Calculated properties

With optPBE-vdW, we obtain for a sheet of ThOPo (P4/nmm) (2 layers) an ionization potential (IP) of 5.18 eV.

With SCAN+rVV10, we obtain for HfSi2Ta2 (P4/mbm) an electronic density of states near the Fermi level (within about 0.4 eV) of 0.262 states/eV per atom.

Calculations on the (100) surface of Hf2CoSn (P21/m) (5.4 Å film) with PET-OMat-S (machine-learned potential) yield a surface energy σ of 1.13 J m⁻².

With DD-RSH-CAM, we obtain for Ga2Se2Te (I41md) a calculated largest gap near EF of 2.946 eV and a calculated energy gap between occupied and unoccupied states of 2.946 eV.

Calculations on a (001)-oriented surface of dibarium silicide (Ba2Si) (Pnma) (5.0 Å thick film) with optB88-vdW (remark: doubtful: it includes the strain energy of another functional's geometry) yield a surface energy σ of 0.38 J m⁻².

With r²SCAN+D3(BJ)-ATM, we obtain for InMg2Y3(110) surface (P4/mmm) (5.3 Å thick film) a surface energy σ of 1.17 J m⁻².

With r2SCAN, we obtain for a neutral Ga vacancy (V_Ga) in Co2Ga3Ti3 (P31m) (simulation box of 24 atoms) an electronic density of states near the Fermi level (within about 0.4 eV) of 0.590 states/eV per atom.

With HSE06, we obtain for ZrTiPt2Si2 (R3m) a calculated VBM–CBM gap of 1.79 eV.

Calculations on Br substituting for Te (Br_Te) in Ag2GeTe4Zn (I-42m) (1/16 substitution) with HSE06 yield an electronic density of states near the Fermi level (within about 0.4 eV) of 0.225 states/eV per atom.

Calculations on BaIn2IrPd(100) surface (P4/nmm) (4.7 Å thick film) with HSE06 (remark: doubtful: it includes the strain energy of another functional's geometry) yield a surface energy σ of 0.60 J m⁻².

Calculations on Au substituting for Si (Au_Si) in zinc orthosilicate-V (1/4 substitution) with HSE06 (remark: doubtful: it includes the strain energy of another functional's geometry) yield a substitution energy E_sub of 12.12 eV.

With HISS+SOC, we obtain for a neutral S vacancy (V_S) in CaCuLaSSe2 (Cmcm) (simulation box of 36 atoms) a calculated largest gap near EF of 1.028 eV and a calculated energy gap between occupied and unoccupied states of 0.865 eV.

With r2SCAN, we obtain for Bi2CuZr6 (P31m) an electronic density of states near the Fermi level (within about 0.4 eV) of 0.748 states/eV per atom.

Calculations on a neutral Al vacancy (V_Al) (next to 4 Al, 2 Cu, 6 Ni and 2 Ti) in Al2CuNi2Ti (Amm2) (24-atom supercell, referenced to the pure elements) with PET-OMAD-S (machine-learned potential) yield an E_f of 1.98 eV.

With WC, we obtain for ordered Sn0.2Si0.8 (Imm2) (remark: doubtful: it includes the strain energy of another functional's geometry) a formation energy from the elements of 0.08 eV atom⁻¹.

With r²SCAN+SOC, we obtain for BaInPt2Sn(010) surface (P21/m) (9.3 Å thick film) (remark: doubtful: it includes the strain energy of another functional's geometry) a surface energy σ of 0.81 J m⁻².